We ran r²SCAN on BaLa4Ag5 in P4/mmm and found that its wavelength (dip in reflectance) is 620 nm and its reflectance (dip in reflectance) is 46 %.
When AgAl3 in P2/c is calculated with r²SCAN, the states at the Fermi level is 0.34 per eV per atom.
When MgIn2VF6 in Fm-3m is calculated with r2SCAN+U, the site moments (V) is 2.30 μB.
We ran r²SCAN on CePd6Cd in P4/mmm and found that its mean Bader basin volume (Ce) is 16.5 Å³, its mean Bader basin volume (Pd) is 17.0 Å³ and its mean Bader basin volume (Cd) is 15.1 Å³.
When La2ScSn2 in P4/mbm is calculated with r²SCAN, the log moment slope with log volume is 2.03 and the hydrostatic bulk modulus is 61.0 GPa.
When BaCo4Sn6 in I-42m is calculated with r²SCAN, the plasma frequency is 2.33 eV, the rms Fermi velocity is 3.79 ×10⁵ m/s, the resistivity times mean free path is 37.2 ×10⁻¹⁶ Ω m², the lowest plasma frequency is 2.24 eV, the highest plasma frequency is 2.49 eV and the resistivity times mean free path along best axis is 31.4 ×10⁻¹⁶ Ω m².
When CsNiO2 in C2/m is calculated with HSE06, the computed band gap is 3.0 eV.
We ran r²SCAN on CaLaPd4Sn2 in P-6m2 and found that its mean Bader charge (Ca) is 1.41 e, its mean Bader charge (La) is 1.59 e, its mean Bader charge (Pd) is -0.82 e and its mean Bader charge (Sn) is 0.14 e.
When C4H4Br2N2 in P-1 is calculated with r2SCAN+rVV10, the mean Bader charge (C) is 0.56 e, the mean Bader charge (H) is 0.09 e, the mean Bader charge (N) is -1.28 e and the mean Bader charge (Br) is -0.01 e.
When Ti3CAsN in P-3m1 is calculated with r²SCAN, the states at the Fermi level is 0.24 per eV per atom.
We ran r²SCAN on SrAu2Ga2 in I4/mmm and found that its states at Fermi level with spin-orbit coupling is 0.46 per eV per atom.
We ran r²SCAN on KCa2AtO6 in R3 and found that its hole mass (in the ab plane) is 12 m_e and its hole mass (along c) is 15 m_e.
When SrCa2SbN in P4/mmm is calculated with r²SCAN, the distance to the next valence band is 0.08 eV.
We ran r²SCAN on La2Bi2O7 in Fd-3m and found that its mean Bader charge (La) is 2.19 e, its mean Bader charge (Bi) is 2.22 e and its mean Bader charge (O) is -1.26 e.
When Li3CoCr3O8 in R-3m is calculated with r2SCAN+U, the formation energy is -2.1 eV per atom.
When C24H32I6N4Pb in P-1 is calculated with r2SCAN+rVV10, the computed least direct gap with spin-orbit coupling is 2.47 eV.